We ran r2SCAN+rVV10 on an F atom (bonded to Hf of the surface) of reacted SF4 (split into F3S (with no bond to the surface) and F (on Hf)) on surface-fluorinated (-111)-oriented monoclinic HfO2 (fluorine areal density 18.3 nm⁻²) (adsorption density 0.76 nm⁻²) (remark: the surface is metastable, as it has a lower form; other products may be lower) and found that its F–Hf(surf) bond length is 2.04 angstrom and its Δz above the uppermost heavy atom of the adsorbate-free surface is -0.1 angstrom.